The Hf(Ti) defect in Ti2V2GaS8 [Imm2, #44] (site fraction 1/4) was studied in PBEsol+DMFT, where its maximum long-time d-shell magnetic moment in the paramagnetic phase equals 1.119 μB and its largest instantaneous d-shell magnetic moment equals 2.050 μB.

Sr3Ni4Sb4 [I-42m, #121] was studied in PBEsol+DMFT, where its maximum long-time d-shell magnetic moment in the paramagnetic phase equals 0.106 μB and its largest instantaneous d-shell magnetic moment equals 0.965 μB.

Within PBEsol+DMFT, the Sb(Al) defect in iron monoaluminide [Pm-3m, #221] (site fraction 1/16) is found to have a maximum long-time d-shell magnetic moment in the paramagnetic phase of 0.567 μB and a largest instantaneous d-shell magnetic moment of 1.716 μB.

RbRuCl6 [R-3m, #166] was studied in PBEsol+DMFT, where its maximum long-time d-shell magnetic moment in the paramagnetic phase equals 2.374 μB and its largest instantaneous d-shell magnetic moment equals 2.708 μB.